First-principles data

[GGA-PBE] Cs3RbCl2Br2 in I4/mmm: ΔH_f = -1.93 eV per atom
[PBEsol+D3] monoclinic Rb12IClBr10 in C2/m (remark: doubtful: it includes the strain energy of another functional's geometry): ΔH_f = -1.99 eV per atom